[r2SCAN+rVV10] K3YU2Te6 (C2/m): a-axis electron effective mass = 0.35 m_0, b-axis electron effective mass = 0.35 m_0, effective mass of electrons along the ab-plane normal = 0.70 m_0
[r2SCAN+rVV10] KPbCl3 (potassium lead chloride) (No. 63): a-axis electron effective mass = 0.39 m_0, m_e* along c = 0.74 m_0, b-axis electron effective mass = 2.4 m_0
[DFT (r2SCAN)] Na10O3Br4 (No. 139): m_n* parallel to the (001) plane = 0.34 m_0, m_e* along c = 0.35 m_0
[r2SCAN+rVV10] C9H14Br5Cu2N (No. 2): conduction-band effective mass at 4° from [1−1−1] = 7.0 m_0, conduction-band effective mass at 19° from [101] = 37 m_0
[DFT (r2SCAN)] Mg3Si9B36C (R3m): m_n* parallel to the (001) plane = 0.47 m_0, m_e* along c = 0.36 m_0
[r2SCAN+rVV10] FrLiZnSe2 (I-4m2): m_n* parallel to the (001) plane = 0.19 m_0, m_e* along c = 0.23 m_0
[r2SCAN+U] MnH2Se2O8 (P21/c): effective mass of electrons at an angle of 24° to the normal of the (100) plane = 0.55 m_0, conduction-band effective mass at 4° from [10−1] = 0.61 m_0, b-axis electron effective mass = 0.62 m_0
[DFT (r2SCAN)] Sr2(BO3)Br (No. 164): m_n* parallel to the (001) plane = 0.46 m_0, m_e* along c = 0.64 m_0